Compound & Space group & Theory & Remark & Result \\
\hline
K3YSb2Te6 & C2/m & HSE & - & computed VBM–CBM gap 1.88 eV \\
InLa3O6 & Cmc21, No. 36 & r²SCAN & - & average QTAIM charge of La 2.14 e; average QTAIM charge of In 1.75 e; average QTAIM charge of O -1.36 e \\
Li2PdSe2 & Cmc21 & r²SCAN & - & ΔE(VB1–VB2) 0.09 eV \\
calcium tantalum oxynitride & Pmc21, No. 26 & r²SCAN & - & me* 0.87 m0 \\
KNd(SO4)2·H2O & P21/c & r²SCAN & - & ΔE(VB1–VB2) 0.00 eV \\
LaY3 & P63/mmc & r²SCAN & - & average volume per atom 35.3 Å3/atom \\
B2 TlMg & - & r²SCAN & - & C11 45.3 GPa; C12 38.4 GPa; C44 6.5 GPa \\
BaLaS2 & P63/mmc & r2SCAN+rVV10 & - & optical dielectric constant (real part, 633 nm) 1.8; imaginary part of the dielectric function at 633 nm 1.8 \\
Cs2LiLaAt6 & Fm-3m & r2SCAN+rVV10 & - & n(At 6p) per atom summed over filled states 5.5; occupied At 6p band centre relative to the VBM -1.30 eV \\
Al2HfSc & Cmmm, No. 65 & r²SCAN & - & dNN(Hf–Al) 2.98 angstrom; dNN(Sc–Al) 2.98 angstrom \\
CuPdRhTi & F-43m, No. 216 & r²SCAN & - & L* value 79; color coordinate a* -6; b* value -3; CIE 1976 a,b chroma 7 \\
TaMnO3F & P-1, No. 2 & r2SCAN+U & - & energy offset ΔE to the next same-spin valence band 0.02 eV \\
OsPrBa2O6 & Fm-3m, No. 225 & HSE & 4f levels left out & computed VBM–CBM gap 1.88 eV \\
Sn2Ga3In7 & P2/m, No. 10 & r²SCAN & - & interband contribution to ε2 at 3 eV 9.4; interband contribution to ε2 at 5 eV 2.1 \\
Ga6InY12 & Im-3, No. 204 & r²SCAN & - & reflectance at a wavelength of 450 nm 56 %; reflectance at a wavelength of 550 nm 56 %; reflectance at a wavelength of 633 nm 57 %; reflectance at a wavelength of 650 nm 56 % \\
K2Cu2US4 & C2/m & r2SCAN shifted to the HSE06 gap & - & long-wavelength refractive index 2.34; ion-clamped dielectric constant 5.45; real part of the complex refractive index at 589 nm 2.55; optical birefringence (λ → ∞) 0.297; 589 nm birefringence 0.521; direct optical absorption onset E_onset at 1 μm⁻¹ 2.54 eV \\
VSbO5 & C2/c, No. 15 & r2SCAN + SOC & - & VB spin splitting 0.00 meV; valence-band linear Rashba/Dresselhaus spin-splitting coefficient 0.00 eV Å; CB spin splitting 0.00 meV; spin-splitting strength α in the conduction band 0.00 eV Å \\
V2SrO5 & Pmmn, No. 59 & r2SCAN+U & - & bulk modulus B 71 GPa \\
Hf2Ni2Ir4B & I4/mmm & r²SCAN & - & bulk modulus B 261 GPa \\
Bi3Ca2Ba2 & C2/m, No. 12 & r2SCAN+rVV10 & - & me* 0.72 m0 \\
Sc6ZnS5 & C2/m, No. 12 & r²SCAN & - & Fermi-level density of states 0.35 per eV per atom \\
UPb2Tl2S6 & C2/m, No. 12 & r2SCAN+rVV10 shifted to the HSE06 gap & - & computed E_onset − Eg 0.44 eV; direct optical absorption onset E_onset at 10 μm⁻¹ 2.76 eV; direct contribution to the absorption coefficient at 589 nm 0.00 per μm; photovoltaic efficiency limit of a 0.5 μm film from direct optical transitions 11.1 % \\
Pt2PdAl & Fmmm & r²SCAN & - & average QTAIM charge of Pt -0.85 e; average QTAIM charge of Pd -0.44 e; average QTAIM charge of Al 2.15 e \\
SrTiSi2O7 & C2 & r²SCAN & - & shear modulus 74.1 GPa; elastic modulus 190 GPa; Poisson coefficient 0.28; D_calc 3.86 g/cm^3; inverse volume compressibility 141 GPa; AU 0.94 \\